Calculated properties

Q: What does r²SCAN+rVV10 give for C8H12MgN2O8 [P2_1/c, no. 14]?
A: The electron DOS mass mde is 5.3 m₀, the effective conduction band density of states (300 K) is 3.1e+20 per cm³, the energy distance from the lowest conduction band to the next is 0.06 eV, the effective mass of a hole (m*h) is 3.1 m₀, the m*_DOS,h is 3.4 m₀ and the effective valence band density of states (300 K) is 1.6e+20 per cm³.

Q: What does r²SCAN give for Zr4Ir3Pd [Pm, no. 6]?
A: The Zr-4d N(EF) per eV per Zr atom is 0.93, the Ir-5d N(EF) per eV per Ir atom is 0.29 and the Pd-4d N(EF) per eV per Pd atom is 0.18.

Q: What does r²SCAN give for Cs2IrTe3O12 [C2/m]?
A: The average spin moment ms per Ir site including the moments it induces is 1 Bohr magnetons.

Task: estimate the r²SCAN result for magnesium metasilicate (MgSiO3) [Pbcn, no. 60].
Answer: bulk modulus 117 GPa
As measured, it has a bulk modulus of 112 GPa (protoenstatite).

Task: estimate the r²SCAN result for Hf2Ru5GaSi2 [P4/mbm, no. 127].
Answer: E_f -0.76 eV/atom

Task: estimate the HSE06 result for CdGa2Cl8 [C2/m].
Answer: calculated smallest direct gap 5.18 eV and calculated band gap with SOC 5.17 eV

Q: What does r²SCAN give for HoGa6 [P4/nbm, no. 125]?
A: The bare intraband plasma frequency ħω_p is 4.68 eV, the smallest principal value of unscreened ħω_p is 3.16 eV, the first (lowest) plasmon energy is 14.19 eV, the plasmonic FOM (−Re ε/Im ε) at 633 nm is 0.04, the percentage of solar radiation absorbed by an opaque slab is 34 % and the visible light transmittance of a 10 nm film is 11 %.

Task: estimate the r²SCAN result for Sr4Sn5Si2 [P2/m, no. 10].
Answer: real permittivity ε′ at 633 nm -2.0 and imaginary permittivity ε″ at 633 nm 17

Q: What does r²SCAN give for CaAlAs [Pnma, no. 62]?
A: The principal component of the electric field gradient at the calcium site is 1.21 ×10²¹ V/m², the asymmetry parameter η of the Ca EFG tensor is 0.09, the abs(CQ) for Ca is 1.20 MHz, the maximum calcium nuclear quadrupole resonance (NQR) frequency is 0.256 MHz, the principal component of the electric field gradient at the aluminum site is 2.80 ×10²¹ V/m² and the asymmetry parameter η of the Al EFG tensor is 0.52.

Task: estimate the r²SCAN result for YFe12B6 [R-3m, no. 166].
Answer: shortest Fe–B bond length 2.05 angstrom and shortest Y–B bond length 3.01 angstrom

Task: estimate the r²SCAN+rVV10 result for ordered Mg0.25Cd0.75Br2 [R-3m, no. 166].
Answer: per-atom electron population of the occupied Cd(4d) states 10, DOS-weighted average of E − E_VBM over occupied Cd 4d states -6.98 eV, per-atom electron population of the occupied Br(4p) states 5.6 and DOS-weighted average of E − E_VBM over occupied Br 4p states -1.44 eV

Task: estimate the r²SCAN+rVV10 result for GaTh4Se3 [Pm-3m, no. 221].
Answer: average Bader charge of Ga -1.77 e, average Bader charge of Th 1.64 e and average Bader charge of Se -1.60 e